First-principles data

With r2SCAN+rVV10, we obtain for SrLi2K2P2 (R-3m) a theoretical Eg of 1.12 eV.

With r2SCAN+rVV10, from the optical spectrum, we obtain for Ag2CaSr2O5 (Immm) an ωp,intra of 2.97 eV.

With r2SCAN meta-GGA, we obtain for Be (P-3m1) a crystallographic density Dx of 1.90 g/cc, a formation energy with respect to competing phases of 46 meV per atom, an energy of cohesion of 3.75 eV atom⁻¹ and a DOS at the Fermi level of 0.04 per eV per atom. In the lab, Be (30-layer polytype, P63/mmc) shows a density of 1.85 g/cm³ (polycrystal, grade O-30H). In the lab, Be (P63/mmc) shows a cohesive energy of 3.33 eV per atom (0 K).

Calculations on ZnHg2Te2I2 (P1) with DD-r2SCANH with spin-orbit coupling yield a theoretical Eg of 2.14 eV.